{"compound": "[As(C₆H₄O₂)(OH)] (solvent: water)", "system": "trigonal pyramidal, singlet, ligand bound by 2 phenolic O; ligand, in any protonation state: catecholate", "method": "B3LYP-D4/C-PCM with 12 explicit outer waters", "mean bond length from As to the ligand's phenolic O [Å]": 1.859, "d_avg(As–OH) [Å]": 1.796, "number of hydrogen bonds donated to outer-sphere water molecules": 1, "hydrogen-bond number N_HB (donor: outer waters, acceptor: solute)": 4}